Crystal  Case  Method  Result
scheelite hafnium germanate  Mn substituting for Hf, 1 out of 4  PBEsol  total magnetic moment per cell 3 Bohr magnetons; largest local magnetic moment (spin contribution) 2.633 Bohr magnetons
kesterite CZTS  Fe substituting for Zn, 1 out of 4  r2SCAN  computed width of the largest electronic gap close to EF 0.364 eV; computed gap between the highest occupied and lowest unoccupied levels 0.364 eV